Calculated properties

We ran G₀W₀@r²SCAN on thio-LISICON Li₄GeS₄ (with r2SCAN cell and atomic positions) and found that its computed band gap is 4.59 eV. Experimentally, Li4GeS4 (Pnma) has a band gap of 4.13 eV (orthorhombic).